Simulation summary

PBE0-D3(BJ) on r2SCAN+rVV10 geometries gives the reaction Si-O + HCl → Si-Cl + H-O of one molecule with one Si-O bond in a-SiOₓ (x = 1.75, Si$_{40}$O$_{70}$ model) (at one 1.64 Å bond picked for a low product, with the attacked Si bonded to 3 O and 1 Si, and the leaving O to 2 Si at an angle of 139° to the bond) (remark: barely checked against measurements; the glass is a bond-switching model; probably about 0.2 eV too low, to judge by coupled cluster on molecules) a transition-state energy (relative to the free gas and the empty glass) of 1.18 eV and an activation barrier (from the molecule's lowest state beside the bond) of 0.51 eV.
HSE06-D3(BJ) on r2SCAN+rVV10 geometries predicts that atomic boron (one atom) on freestanding 1L 1H-WS$_{2}$ with one vacancy in the top S sublayer (from-above landing site) has a net spin moment of 1 μB and a computed gap between the filled and empty levels at Γ (in a periodic sheet of 80 atoms) of 0.65 eV.
r²SCAN gives the 18 non-hydroxyl O atoms (those within 4 Å of the defect) at an O vacancy holding two H (charge +2; as one H on metal and a hydroxyl; the missing O was bonded to 1 In, 2 Ga and 1 Zn; nearest metals Ga at 1.8 Å, Ga at 2.3 Å, In at 2.4 Å, Zn at 2.8 Å and Ga at 3.4 Å) in amorphous mixed oxide of indium, gallium and zinc in the atomic proportions 2:3:1 (remark: not checked against measurements; a learned potential made the glass; without the cell's charged background, about 0.2 eV higher per unit of positive charge) a mean initial-state O 1s binding-energy shift (relative to the same atoms without the defect) of 0.23 eV.
LAK on r2SCAN geometries gives an O atom (bonded to 2 In and 2 Ga; to 1 In and 2 Ga without the defect; 3.78 Å from the defect) at an O vacancy with one H 3.5 Å away (charge -1; as H on metal; the missing O was bonded to 1 Ga and 3 Zn; the metals nearest to the vacant site are Zn at 1.5 Å, Ga at 1.7 Å, Zn at 2.0 Å, In at 3.3 Å and Ga at 3.5 Å) in amorphous mixed oxide of indium, gallium and zinc in the atomic proportions 3:2:1 (remark: such values missed their lab check; a learned potential made the glass; metals trap two of the electrons, and in HSE06 such forms are almost never as stable as charge +1) a quadrupole coupling C_Q of ¹⁷O of 3.15 MHz.
ωB97X-D3(BJ) predicts that gaseous Y(allyl)3 (name: tris(allyl)yttrium) has a shortest Y-C distance (center to ligand) of 2.487 Å, a longest Y-C distance (center to ligand) of 2.594 Å and an allyl-Y-allyl angle of 118 degrees.
r2SCAN with HSE06 band edges predicts that Si on Zn's site in zinc-blende ZnS in F-43m has a zero phonon line (hole capture at charge 0) of 2.23 eV, a relaxation energy (hole capture at charge 0) of 1.33 eV, a mean phonon energy (hole capture at charge 0) of 25 meV, a lower bound on the Huang Rhys factor (hole capture at charge 0) of 53.9, a classical barrier to nonradiative capture (hole capture at charge 0) of 0.15 eV and an emission width at 300 K (hole capture at charge 0) of 0.64 eV.
r²SCAN gives Mo impurity at the Σ9 (221)[1$\bar{1}$0] symmetric tilt grain boundary in face-centered cubic Ir (Ir substitutional site, 0.6 Å off the boundary plane, 1 solute/0.89 nm²) (remark: this method missed its lab check) a segregation energy from a substitutional site in bulk Ir (negative if bound) of 0.39 eV.
r²SCAN gives F on N's site next to Sn on Ga's site in wurtzite GaN in P63mc (charge +1, C1 but nearly Cs symmetry, atom: the defect's F, with 3 Ga as neighbours) an on-site force constant (stiffest axis, with all other atoms held) of 8.04 eV/Å², an on-site force constant (middle axis, with all other atoms held) of 6.41 eV/Å² and an on-site force constant (softest axis, with all other atoms held) of 5.91 eV/Å².
RPBE predicts that diffusion of C along the Cu(111)–Ru(0001) coincidence boundary (surface cell ratio 13:12, misorientation 16.1°, Ru strain ε1 = -2.7%, ε2 = -2.7%) (remark: the same calculation in r2SCAN missed its lab check; an idealized interface) has an energy of the interstitial C above the most stable state of C there of 0.00 eV.
HSE06 gives tetragonal (P42/nmc) HfO$_{2}$ doped with Ca on 3.12% of the cation sites, with compensating vacancies on 1.56% and uncompensated vacancies on 3.12% of the O sites (relaxed lattice parameters and positions (zero stress), one Hf$_{31}$CaO$_{61}$ SQS, no configurational averaging) (remark: not checked against measurements; the tetragonal cell is distorted, and is tetragonal only on average) a shortest edge of the pseudocubic cell of 5.069 Å, a middle edge of the pseudocubic cell of 5.078 Å and a longest edge of the pseudocubic cell of 5.178 Å.
r2SCAN ΔSCF on r2SCAN+rVV10 geometries gives a C atom (bonded to 2 O and C, and to O and La of the surface) of intact adsorbed acetic acid on clean h-La$_{2}$O$_{3}$(0001) surface (at a coverage of 0.83/nm²) (remark: its lab check passed, but had no case like this; at best metastable, as a reacted form is lower; a little less sure, as it converged slowly) a core-level C 1s binding energy (from the vacuum level of the adsorbate-free surface, calibrated to one measured line) of 293.15 eV.
TASK gives interstitial oxygen near the interface between amorphous HfO$_{2}$ and the underlying amorphous InGaZnO$_{4}$ (amorphous InGaZnO$_{4}$ layer, 4.5 Å away from interface 2, bonded to 2 oxygen when the charge is +2, and to 1 indium and 2 zinc when it is -2) (remark: one site in one model; a metastable level in HSE06; the glass itself may hold the carrier; its depth differs with its charge; the same calculation in HSE06 missed its lab check) a transition level above valence band of amorphous InGaZnO4 (0/-1) of 0.77 eV.
r2SCAN+rVV10 predicts that a shorted capacitor of monoclinic (P21/c) Hf0.5Zr0.5O2 (001) between O-ended IrO2(100) electrodes (8 cation planes thick, ordered alloy, clamped to the polar phase's lattice, twofold axis a along the polar phase's long axis, rutile IrO2 strained to fit the film, abrupt single-domain model) (remark: not checked against measurements) has a lower principal strain of the electrode to fit the film (positive if tensile) of -4.7 % and a higher principal strain of the electrode to fit the film (positive if tensile) of -2.9 %.
r2SCAN+rVV10 gives the band of the scissor of NH2 bonded to Si (the lower in wavenumber of 2 such; 2 modes per cell) at the reacting site after the step Ru(chd)(CO)3 → Ru(chd)(CO)2* + CO (chd = 1,3-cyclohexadiene) on β-Si3N4(0001) with 6.0 NH2 and 6.0 NH per nm² (1.5 nm² cell) (remark: such values missed their lab check in r2SCAN+rVV10; the product may have lower forms) a harmonic wavenumber (intensity-weighted mean) of 1530 cm-1 and a harmonic wavenumber with D in place of H of 1155 cm-1.
transition-state theory on RPBE//r2SCAN+rVV10 gives the reaction N-TiBr3* + NH3 → N-TiBr2(NH2)* + HBr (co-reactant's ligand exchange; following N-H* + TiBr4 → N-TiBr3* + HBr; the grafted Ti is bonded to one N and two NH of the surface) on TiN(111) with a full monolayer of NH in the next-layer N positions (periodic surface cell, 0.93 nm²) (remark: r2SCAN+rVV10 missed its lab check on barriers; a higher saddle may lie on the way; a lower path may exist) a log10 of the rate of crossing the barrier in s⁻¹ (from the gas at 1 Torr, per free site, 100 °C) of -14.0, a log10 of the rate of crossing the barrier in s⁻¹ (from the gas at 1 Torr, per free site, 200 °C) of -10.5, a log10 of the rate of crossing the barrier in s⁻¹ (from the gas at 1 Torr, per free site, 300 °C) of -8.2, a log10 of the rate of crossing the barrier in s⁻¹ (from the gas at 1 Torr, per free site, 400 °C) of -6.5, a log10 of the rate constant of crossing the barrier in s⁻¹ (from the adsorbed state, 100 °C) of -7.4 and a log10 of the rate constant of crossing the barrier in s⁻¹ (from the adsorbed state, 200 °C) of -3.2.
r²SCAN gives Ga impurity at the coincidence-matched Cu(111)/Ta(110) (bcc) heterointerface (solute coverage 1 atom per 0.78 nm², 14:10 coincidence cell, 10.2° rotation, Ta strained 3.1% and -2.7%) (remark: not checked against measurements; an idealized interface, with no sites tried inside the Ta; the conductor would break within itself first) a free-surface segregation energy from a substitutional site in bulk Cu (negative if bound) (solute on the Ta fracture surface) of -0.06 eV.
PBEsol + dilute-defect thermodynamics gives one extra Si atom in CoSi in P2$_{1}$3, cubic (kick-out configuration on an Co site) (remark: not checked against measurements; may not be converged with the cell's size) an effective formation energy at low temperature (stoichiometric crystal) of 6.51 eV.
rev-vdW-DF2 predicts that MeOH adsorbed on bare tetragonal W2N(001), of the β-Mo2N type (coverage 0.68 per nm², intact) (remark: the same calculation in r2SCAN+rVV10 missed its lab check; the surface is metastable, as it has a lower form) has an adsorption energy (negative if bound) of -1.12 eV.
transition-state theory on r2SCAN+rVV10 gives the reaction Si3H8(g) → Si3H7* + H* (dissociative adsorption; Si3H7 goes to the Si rest atom and H to the Si adatom) at an adatom and the nearest rest atom (bare Si and bare Si) on clean Si(111) 2×2 surface with Si adatoms (periodic surface cell, 1.54 nm²) (remark: this method missed its lab check on barriers; a lower path may exist) a log10 of the rate constant of crossing the barrier in s⁻¹ (from the adsorbed state, 800 °C) of 9.1 and a log10 of the rate constant of crossing the barrier in s⁻¹ (from the adsorbed state, 1000 °C) of 9.5.
HSE06 on r2SCAN geometries gives a Ga atom (bonded to 5 O; 3.69 Å from the defect) at interstitial H (charge -1; as H on metal; nearest metals Ga at 1.5 Å, Ga at 2.6 Å, Ga at 2.7 Å, In at 2.8 Å and Ga at 3.1 Å) in amorphous indium gallium oxide with an atomic In:Ga ratio of 1:5 (remark: such values missed their lab check; a learned potential made the glass; usually not the lowest form at this charge; includes a lasting rearrangement of the glass) a quadrupole coupling C_Q of ⁷¹Ga of -24.0 MHz.
ωB97M-V/SMD//B3LYP-D4 with no outer waters predicts that aqueous [Ge(C6H4NO2)(OH)3(H2O)] (distorted octahedral, singlet, ligand bound by 1 carboxyl O and 1 ring N; ligand, in any protonation state: picolinate) has a HOMO energy of -10.296 eV, a LUMO energy (may be a diffuse state) of -0.148 eV, a continuum solvation energy of -119.5 kJ/mol and a dipole moment of 11.61 D.
r2SCAN on HSE06 geometries predicts that the B-Mg pair (B$_\text{C}$–Mg$_\text{C}$) in C in Fd$\bar{3}$m, cubic (charge +1, spin 1, about C3v symmetry, nucleus: Mg with 1 B at 1.87 Å and 11 C at 1.92 to 2.57 Å, part of the defect, 1.92 Å from the atom with the most spin) has a quadrupole coupling eQVzz/h of ²⁵Mg of -0.72 MHz and a net spin on the atom (in its Voronoi cell) of 0.110 electrons.
r2SCAN ΔSCF on r2SCAN+rVV10 geometries gives a C atom (in a molecule with no bond to the surface; bonded to H, 2 C and Ru; C-C 1.43 to 1.52 Å, C-Ru 2.16 Å; one of 4 alike) of intact adsorbed (benzene)(1,3-cyclohexadiene)ruthenium on hydroxylated α-Al$_{2}$O$_{3}$(0001) (15.3 bridging OH/nm²) (at a coverage of 0.73/nm²) (remark: not checked against measurements) a core-level C 1s binding-energy shift (relative to C bonded to H, 2 C and Ru in gaseous Ru(C6H6)(chd), a mean over 4 such atoms) of -1.11 eV, an initial-state part of the C 1s shift (relative to C bonded to H, 2 C and Ru in gaseous Ru(C6H6)(chd), a mean over 4 such atoms) of -0.37 eV and a final-state (screening) part of the C 1s shift (relative to C bonded to H, 2 C and Ru in gaseous Ru(C6H6)(chd), a mean over 4 such atoms) of -0.74 eV.
LAK on r2SCAN geometries gives AlAs (F-43m) with Mg on 1.56% of the Al sites (3.4×10²⁰ cm⁻³) (periodic array of neutral dopants, at the undoped r2SCAN lattice, no spin-orbit coupling) (remark: not checked against measurements) a shift of the valence band edge on doping (aligned at the host's cores) of 0.060 eV, a spectral weight kept by the valence band edge of 89 %, a share of the valence band edge on Mg of 0.8 %, a shift of the conduction band edge on doping (aligned at the host's cores) of 0.025 eV, a spectral weight kept by the conduction band edge of 99 % and a share of the conduction band edge on Mg of 0.2 %.